Calculated properties

Q: What does PBE0-D3(BJ)/SMD//B3LYP-D4 with no outer waters give for the aqueous conversion of [GeCl2(H2O)] (trigonal pyramidal, singlet) to [GeCl2(H2O)2] (seesaw, singlet) (stoichiometry completed with H₂O(l)) (remark: not checked against measurements)?
A: The standard Gibbs free energy change at 25 °C is 14.3 kJ/mol.

Q: What does ωB97M-V/SMD//B3LYP-D4 with 12 explicit outer waters and a learned potential's vibrations give for the aqueous conversion of [Zn(C6H15NO3)(H2O)2]²⁺ (octahedral, singlet, ligand bound by 3 alcohol OH and 1 amine N, protonated at coordinated alcohol O ×3) to [Zn(C6H15NO3)(H2O)3]²⁺ (octahedral, singlet, ligand bound by 2 alcohol OH and 1 amine N, protonated at alcohol O and coordinated alcohol O ×2) (balanced by liquid water; ligand, in any protonation state: triethanolamine) (remark: not checked against measurements; unsure by about 10 kJ/mol)?
A: The standard Gibbs free energy change at 25 °C is 15.0 kJ/mol.

Task: estimate the LC-ωPBE-D3(BJ)/SMD//B3LYP-D4 with no outer waters result for the aqueous conversion of [WF(OH)5]²⁻ (octahedral, triplet) to [WO2F(OH)]²⁻ (square planar, singlet) (stoichiometry completed with H₂O(l)) (remark: not checked against measurements).
Answer: standard Gibbs free energy change at 25 °C 45.4 kJ/mol

Task: estimate the r²SCAN-D4/SMD//B3LYP-D4 with no outer waters result for the aqueous conversion of [CdBr(H2O)5]⁺ (distorted octahedral, singlet) to [CdBr(H2O)3]⁺ (tetrahedral, singlet) (stoichiometry completed with H₂O(l)) (remark: not checked against measurements).
Answer: standard Gibbs free energy change at 25 °C 20.2 kJ/mol

Q: What does PBE0-D3(BJ)/SMD//B3LYP-D4 with no outer waters give for the aqueous conversion of [Cu(H2O2)(O2)(H2O)4]⁺ (octahedral, triplet, ligand bound by 1 O and 1 OH, protonated at O and coordinated O) to [Cu(H2O2)(O2)(H2O)3]⁺ (square pyramidal, triplet, ligand bound by 1 O and 1 OH, protonated at O and coordinated O) (balanced by liquid water; ligand, in any protonation state: peroxide) (remark: not checked against measurements; a ligand is largely a radical, so the oxidation state is only formal)?
A: The standard Gibbs free energy change at 25 °C is 2.3 kJ/mol.

Task: estimate the ωB97M-V/SMD//B3LYP-D4 with 12 explicit outer waters and a learned potential's vibrations result for the aqueous conversion of [VF3(OH)(H2O)2]⁻ (octahedral, triplet) to [VF3(OH)(H2O)]⁻ (trigonal bipyramidal, triplet) (stoichiometry completed with H₂O(l)) (remark: not checked against measurements; unsure by about 10 kJ/mol).
Answer: standard Gibbs free energy change at 25 °C 7.0 kJ/mol

Task: estimate the ωB97M-V/SMD//B3LYP-D4 with 12 explicit outer waters and a learned potential's vibrations result for the aqueous conversion of [Ti(C7H4O3)(OH)4]²⁻ (octahedral, singlet, ligand bound by 1 carboxyl O and 1 phenolic O) to [TiO(C7H4O3)(OH)2]²⁻ (square pyramidal, singlet, ligand bound by 1 carboxyl O and 1 phenolic O) (balanced by liquid water; ligand, in any protonation state: salicylate) (remark: not checked against measurements; unsure by about 10 kJ/mol).
Answer: standard Gibbs free energy change at 25 °C 7.0 kJ/mol

Task: estimate the PBE0-D3(BJ)/SMD//B3LYP-D4 with no outer waters result for the aqueous conversion of [Ce(C4H5O6)(H2O)6]³⁺ (dodecahedral, singlet, ligand bound by 1 alcohol O and 1 carboxyl O, protonated at alcohol O and carboxyl O ×2) to [Ce(C4H5O6)(H2O)7]³⁺ (tricapped trigonal prismatic, singlet, ligand bound by 1 alcohol O and 1 carboxyl O, protonated at alcohol O and carboxyl O ×2) (balanced by liquid water; ligand, in any protonation state: L-tartrate) (remark: not checked against measurements).
Answer: standard Gibbs free energy change at 25 °C 8.5 kJ/mol

Task: estimate the ωB97M-V/SMD//B3LYP-D4 with no outer waters result for the aqueous conversion of [VF(OH)3(H2O)]⁻ (trigonal bipyramidal, triplet) to [VF(OH)3]⁻ (tetrahedral, triplet) (stoichiometry completed with H₂O(l)) (remark: not checked against measurements).
Answer: standard Gibbs free energy change at 25 °C 17.3 kJ/mol

Task: estimate the r²SCAN-D4/SMD//B3LYP-D4 with no outer waters result for the aqueous conversion of [Ni(NH2OH)(OH)(H2O)4]⁺ (octahedral, triplet, ligand bound by 1 amine N, protonated at O on N) to [Ni(NH2O)(H2O)5]⁺ (octahedral, triplet, ligand bound by 1 amine N) (balanced by liquid water; ligand, in any protonation state: hydroxylamine) (remark: not checked against measurements).
Answer: standard Gibbs free energy change at 25 °C 22.1 kJ/mol

Q: What does r²SCAN-D4/SMD//B3LYP-D4 with no outer waters give for the aqueous conversion of [Ca(NH2OH)(OH)(H2O)6]⁺ (dodecahedral, singlet, ligand bound by 1 amine N, protonated at O on N) to [Ca(NH2O)(H2O)6]⁺ (capped trigonal prismatic, singlet, ligand bound by 1 O on N) (balanced by liquid water; ligand, in any protonation state: hydroxylamine) (remark: not checked against measurements)?
A: The standard Gibbs free energy change at 25 °C is -0.1 kJ/mol.

Task: estimate the LC-ωPBE-D3(BJ)/SMD//B3LYP-D4 with no outer waters result for the aqueous conversion of [WO2(C2H4O2)(OH)(H2O)]⁻ (distorted octahedral, singlet, ligand bound by 2 alcohol O) to [WO2(C2H4O2)(OH)]⁻ (trigonal bipyramidal, singlet, ligand bound by 2 alcohol O) (balanced by liquid water; ligand, in any protonation state: ethylene glycol) (remark: not checked against measurements).
Answer: standard Gibbs free energy change at 25 °C -13.8 kJ/mol

Task: estimate the ωB97M-V/SMD//B3LYP-D4 with no outer waters result for the aqueous conversion of [Hf(C4H2O4)(OH)2(H2O)5] (dodecahedral, singlet, ligand bound by 1 carboxyl O) to [Hf(C4H3O4)(OH)3(H2O)2] (octahedral, singlet, ligand bound by 1 carboxyl O, protonated at carboxyl O) (balanced by liquid water; ligand, in any protonation state: maleate) (remark: not checked against measurements).
Answer: standard Gibbs free energy change at 25 °C -15.0 kJ/mol

Task: estimate the PBE0-D3(BJ)/SMD//B3LYP-D4 with no outer waters result for the aqueous conversion of [Ce(NCS)(H2O)7]²⁺ (dodecahedral, doublet, ligand bound by 1 N) to [Ce(NCS)(H2O)6]²⁺ (capped trigonal prismatic, doublet, ligand bound by 1 N) (balanced by liquid water; ligand, in any protonation state: thiocyanate) (remark: not checked against measurements).
Answer: standard Gibbs free energy change at 25 °C 6.5 kJ/mol

Task: estimate the LC-ωPBE-D3(BJ)/SMD//B3LYP-D4 with no outer waters result for the aqueous conversion of [Sn(HPO4)(OH)(H2O)]⁻ (distorted trigonal pyramidal, singlet, ligand bound by 1 phosphoryl O, protonated at phosphoryl O) to [Sn(H2PO4)(OH)2]⁻ (trigonal pyramidal, singlet, ligand bound by 1 phosphoryl O, protonated at phosphoryl O ×2) (balanced by liquid water; ligand, in any protonation state: phosphate) (remark: not checked against measurements).
Answer: standard Gibbs free energy change at 25 °C -4.8 kJ/mol

Q: What does ωB97M-V/SMD//B3LYP-D4 with no outer waters give for the aqueous conversion of [ScCl(H2O)5]²⁺ (octahedral, singlet) to [ScCl(H2O)7]²⁺ (square antiprismatic, singlet) (stoichiometry completed with H₂O(l)) (remark: not checked against measurements)?
A: The standard Gibbs free energy change at 25 °C is 19.2 kJ/mol.

Task: estimate the LC-ωPBE-D3(BJ)/SMD//B3LYP-D4 with no outer waters result for the aqueous conversion of [Co(C2H6NO)(H2O)4]²⁺ (octahedral, singlet, ligand bound by 1 alcohol O and 1 amine N) to [Co(C2H7NO)(OH)(H2O)3]²⁺ (octahedral, quintet, ligand bound by 1 alcohol OH and 1 amine N, protonated at coordinated alcohol O) (balanced by liquid water; ligand, in any protonation state: ethanolamine) (remark: not checked against measurements).
Answer: standard Gibbs free energy change at 25 °C 35.3 kJ/mol

Q: What does PBE0-D3(BJ)/SMD//B3LYP-D4 with no outer waters give for the aqueous conversion of [FeCl3(OH)(H2O)]⁻ (trigonal bipyramidal, sextet) to [FeCl3(OH)]⁻ (tetrahedral, sextet) (stoichiometry completed with H₂O(l)) (remark: not checked against measurements)?
A: The standard Gibbs free energy change at 25 °C is -22.8 kJ/mol.

Q: What does LC-ωPBE-D3(BJ)/SMD//B3LYP-D4 with no outer waters give for the aqueous conversion of [Ce(C2O4)2(H2O)5] (capped square antiprismatic, singlet, ligand bound by 4 carboxyl O) to [Ce(C2O4)2(H2O)4] (square antiprismatic, singlet, ligand bound by 4 carboxyl O) (balanced by liquid water; ligand, in any protonation state: oxalate) (remark: not checked against measurements)?
A: The standard Gibbs free energy change at 25 °C is -11.8 kJ/mol.

Q: What does ωB97M-V/SMD//B3LYP-D4 with no outer waters give for the aqueous conversion of [Mo(HPO4)(H2O)5]⁺ (octahedral, quartet, ligand bound by 1 phosphoryl O, protonated at phosphoryl O) to [Mo(HPO4)(H2O)4]⁺ (octahedral, quartet, ligand bound by 2 phosphoryl O, protonated at phosphoryl O) (balanced by liquid water; ligand, in any protonation state: phosphate) (remark: not checked against measurements)?
A: The standard Gibbs free energy change at 25 °C is 10.3 kJ/mol.

Task: estimate the r²SCAN-D4/SMD//B3LYP-D4 with no outer waters result for the aqueous conversion of [Ru(NH3)3(H2O)4]⁴⁺ (capped trigonal prismatic, singlet) to [Ru(NH3)3(H2O)3]⁴⁺ (octahedral, triplet) (stoichiometry completed with H₂O(l)) (remark: not checked against measurements).
Answer: standard Gibbs free energy change at 25 °C -41.6 kJ/mol

Task: estimate the PBE0-D3(BJ)/SMD//B3LYP-D4 with no outer waters result for the aqueous conversion of [Ce(C2H3O2)(OH)(H2O)6]²⁺ (tricapped trigonal prismatic, singlet, ligand bound by 2 carboxyl O) to [Ce(C2H3O2)(OH)(H2O)5]²⁺ (dodecahedral, singlet, ligand bound by 2 carboxyl O) (balanced by liquid water; ligand, in any protonation state: acetate) (remark: not checked against measurements).
Answer: standard Gibbs free energy change at 25 °C -10.2 kJ/mol

Q: What does PBE0-D3(BJ)/SMD//B3LYP-D4 with no outer waters give for the aqueous conversion of [Ca(H2SiO4)(H2O)6] (capped octahedral, singlet, ligand bound by 1 O, protonated at O ×2) to [Ca(H3SiO4)(OH)(H2O)6] (dodecahedral, singlet, ligand bound by 1 O, protonated at O ×3) (balanced by liquid water; ligand, in any protonation state: silicate) (remark: not checked against measurements)?
A: The standard Gibbs free energy change at 25 °C is 4.5 kJ/mol.

Q: What does ωB97M-V/SMD//B3LYP-D4 with no outer waters give for the aqueous conversion of [TaO(HPO4)(OH)3(H2O)]²⁻ (distorted octahedral, singlet, ligand bound by 1 phosphoryl O, protonated at phosphoryl O) to [TaO(HPO4)(OH)3]²⁻ (octahedral, singlet, ligand bound by 2 phosphoryl O, protonated at phosphoryl O) (balanced by liquid water; ligand, in any protonation state: phosphate) (remark: not checked against measurements)?
A: The standard Gibbs free energy change at 25 °C is 5.3 kJ/mol.

Task: estimate the ωB97M-V/SMD//B3LYP-D4 with no outer waters result for the aqueous conversion of [Co(C6H8N3O2)(H2O)3]⁺ (octahedral, quartet, ligand bound by 1 amine N, 1 carboxyl O and 1 ring N, protonated at ring N) to [Co(C6H8N3O2)(H2O)4]⁺ (octahedral, quartet, ligand bound by 1 amine N and 1 ring N, protonated at ring N) (balanced by liquid water; ligand, in any protonation state: L-histidinate) (remark: not checked against measurements).
Answer: standard Gibbs free energy change at 25 °C 22.2 kJ/mol

Q: What does PBE0-D3(BJ)/SMD//B3LYP-D4 with no outer waters give for the aqueous conversion of [VO(C2O4)(H2O)3] (distorted octahedral, doublet, ligand bound by 2 carboxyl O) to [VO(C2O4)(H2O)2] (square pyramidal, doublet, ligand bound by 2 carboxyl O) (balanced by liquid water; ligand, in any protonation state: oxalate) (remark: not checked against measurements)?
A: The standard Gibbs free energy change at 25 °C is -3.2 kJ/mol.

Q: What does ωB97M-V/SMD//B3LYP-D4 with no outer waters give for the aqueous conversion of [Cu(C5H8NO2)(H2O)4]⁺ (octahedral, doublet, ligand bound by 1 amine N and 1 carboxyl O) to [Cu(C5H8NO2)(H2O)3]⁺ (square pyramidal, doublet, ligand bound by 1 amine N and 1 carboxyl O) (balanced by liquid water; ligand, in any protonation state: L-prolinate) (remark: not checked against measurements)?
A: The standard Gibbs free energy change at 25 °C is -1.2 kJ/mol.

Q: What does PBE0-D3(BJ)/SMD//B3LYP-D4 with no outer waters give for the aqueous conversion of [Pt(CH3N5)(OH)4(H2O)] (octahedral, singlet, ligand bound by 1 ring N, protonated at ring N) to [Pt(CH2N5)(OH)3(H2O)2] (octahedral, singlet, ligand bound by 1 ring N) (balanced by liquid water; ligand, in any protonation state: 5-aminotetrazolate) (remark: not checked against measurements)?
A: The standard Gibbs free energy change at 25 °C is 8.4 kJ/mol.

Q: What does r²SCAN-D4/SMD//B3LYP-D4 with no outer waters give for the aqueous conversion of [Sn(C2H7NO)(OH)(H2O)]⁺ (distorted seesaw, singlet, ligand bound by 1 alcohol OH and 1 amine N, protonated at coordinated alcohol O) to [Sn(C2H6NO)(H2O)2]⁺ (seesaw, singlet, ligand bound by 1 alcohol O and 1 amine N) (balanced by liquid water; ligand, in any protonation state: ethanolamine) (remark: not checked against measurements)?
A: The standard Gibbs free energy change at 25 °C is 4.9 kJ/mol.

Task: estimate the ωB97M-V/SMD//B3LYP-D4 with no outer waters result for the aqueous conversion of [Zr(C2H3O2)2(OH)3]⁻ (distorted pentagonal bipyramidal, singlet, ligand bound by 4 carboxyl O) to [Zr(C2H3O2)2(OH)3(H2O)]⁻ (octahedral, singlet, ligand bound by 2 carboxyl O) (balanced by liquid water; ligand, in any protonation state: acetate) (remark: not checked against measurements).
Answer: standard Gibbs free energy change at 25 °C 4.5 kJ/mol

Q: What does ωB97M-V/SMD//B3LYP-D4 with 12 explicit outer waters and a learned potential's vibrations give for the aqueous conversion of [Cd(C6H5O2)(H2O)4]⁺ (octahedral, singlet, ligand bound by 1 phenolic O and 1 phenolic OH, protonated at coordinated phenolic O) to [Cd(C6H5O2)(H2O)5]⁺ (octahedral, singlet, ligand bound by 1 phenolic O, protonated at phenolic O) (balanced by liquid water; ligand, in any protonation state: catecholate) (remark: not checked against measurements; unsure by about 10 kJ/mol)?
A: The standard Gibbs free energy change at 25 °C is 10.0 kJ/mol.

Task: estimate the r²SCAN-D4/SMD//B3LYP-D4 with no outer waters result for the aqueous conversion of [Pb(C2O4)(OH)(H2O)]⁻ (distorted seesaw, singlet, ligand bound by 2 carboxyl O) to [Pb(C2O4)(OH)]⁻ (trigonal pyramidal, singlet, ligand bound by 2 carboxyl O) (balanced by liquid water; ligand, in any protonation state: oxalate) (remark: not checked against measurements).
Answer: standard Gibbs free energy change at 25 °C -5.8 kJ/mol